Calculated properties

InTeS2 [R-3m], (10-10) surface, 5.4 Å film / DFT (PBEsol) / ⟨dNN⟩: 2.487 angstrom / film thickness (nucleus to nucleus): 5.343 angstrom / min. internuclear distance: 2.349 angstrom
LaCoNiAs2, (100) film, about 8 Å thick, with Pr for the outermost La / DFT (PBEsol) / vacuum work function: 4.1 eV
Nb6C3N [R3], neutral carbon vacancy defect (site 2 of 3), 40-atom cell, from the pure elements / DFT (PBEsol) / E_f: 1.5 eV
FeCo4Ni4 [I4/mmm], (001) surface, 6.9 Å film / rev-vdW-DF2 (remark: doubtful: it includes the strain energy of another functional's geometry) / E_surf: 2.8 J/m²
Ba3FeNb2O9 [P-3m1] / AM05 / density of electronic states g(E) within roughly 0.4 eV on either side of the Fermi level: 0.356 states/eV per atom / spin polarization near EF: -5.67 % / largest local spin magnetic moment μ_spin: 1.120 μ_B
Ga6PAs4Sb [Cm], neutral gallium self-interstitial, 36-atom cell, from the pure elements / HSE06 hybrid DFT (remark: doubtful: it includes the strain energy of another functional's geometry) / E_f: 2.7 eV
CaIrGaAl [R3m] / r2SCAN meta-GGA / volume: 21 Å³ per atom
SrTcO3 [C2/m], (100) surface, 12.2 Å film / r²SCAN+D3(BJ)-ATM / E_surf: 0.6 J/m²
Cs4HF2Br [Pmmm] / HSEsol (remark: doubtful: it includes the strain energy of another functional's geometry) / formation energy referenced to the Pmmm phases of Cs4H3Br and Cs4F3Br: 19.79 meV per atom
CuTiO3 [P-1], N substituting for O (site 3 of 3), 1 in 18 / DFT (PBEsol) / net spin magnetic moment per cell: 0.963 μ_B / largest local spin magnetic moment μ_spin: 0.516 μ_B
Co3PdNi6 [P21/m] / r2SCAN meta-GGA / density of electronic states g(E) within roughly 0.4 eV on either side of the Fermi level: 0.984 states/eV per atom / spin polarization near EF: -68.94 % / isotropic shear modulus μ (Hill approximation): 88.08 GPa / Young's modulus (Voigt–Reuss–Hill average): 232.6 GPa / largest local spin magnetic moment μ_spin: 2.025 μ_B / VRH Poisson's ratio: 0.320
Rb2VF2Br4 [I4/mmm] / HSE06 hybrid DFT / largest local spin magnetic moment μ_spin: 0.754 μ_B
Pd3Cu2 [P4/mmm], (101) surface, 10.8 Å film / EAM (force field) / E_surf: 1.8 J/m²
Y5InTe4 [I4/m], (001) surface, 9.1 Å film / mTASK / vacuum work function: 2.3 eV
ZrSnSe4, 2D slab / DFT-LDA / electron affinity: 5.8 eV
Ca2AgInSe4 [I-42m] / DFT (PBEsol) / enthalpy of formation: -1.0 eV/atom
SrMg2O3 [Immm], (010) surface, 4.1 Å film / PBEsol+D3 / electron affinity: 1.2 eV
Pb4Sn2Se5Te [P3m1], antimony incorporated on the lead sublattice (site 1 of 4), 1 in 12 / DFT (PBEsol) / substitution energy: 1.0 eV
CsTlK2S2 [Pmn21] / TASK / effective mass of electrons: 0.87 m_e
CaGa3Al [I4mm], (100) surface, 8.6 Å film / r²SCAN+SOC (remark: doubtful) / density of electronic states g(E) within roughly 0.2 eV on either side of the Fermi level: 0.373 states/eV per atom
YFeF6 [Fm-3m] / DFT-LDA (remark: doubtful) / directionally averaged hole effective mass (harmonic mean): 1.419 m_e
Y4ZnAl [P4/mmm], (110) surface, 9.9 Å film / r2SCAN meta-GGA / E_surf: 1.0 J/m²
K2H2AlOF5 [Cmcm], Pb substituting for Al, 1 in 4 / r²SCAN+rVV10 / net spin magnetic moment per cell: 1 μ_B / largest local spin magnetic moment μ_spin: 0.226 μ_B
CaFeGaO4 [Cmcm], neutral Li interstitial, 28-atom cell / HSE06 hybrid DFT / calculated largest energy gap near the Fermi level: 1.464 eV / calculated energy separation between the highest filled and lowest empty states: 1.300 eV / net spin magnetic moment per cell: 1 μ_B / largest local spin magnetic moment μ_spin: 3.963 μ_B